First-principles data

When O vacancy with added F near the amorphous HfO2/amorphous In2O3 interface (depth in a-In2O3 = 6.5 Å, relative to interface 1) is calculated with hybrid DFT (HSE06) (remark: one site in one model; a lower structure may be missing; not checked against measurements), the binding energy (positive if bound) relative to interstitial F 5.8 Å into the amorphous In2O3 (Fermi level at the VBM of amorphous In2O3) is -0.70 eV, the binding energy (positive if bound) relative to interstitial F 5.8 Å into the amorphous In2O3 (Fermi level at mid-gap of amorphous In2O3) is 1.34 eV and the binding energy (positive if bound) relative to interstitial F 5.8 Å into the amorphous In2O3 (Fermi level at the CBM of amorphous In2O3) is 1.95 eV.